Calculated properties

When RuAl (CsCl-type) Σ9[1-10](221) STGB with Cu on Al sites (1.25 solute atoms/nm²) is calculated with RPBE (remark: not checked against measurements), the segregation energy at the most favorable site relative to the corresponding bulk RuAl site, negative if segregating is -0.39 eV.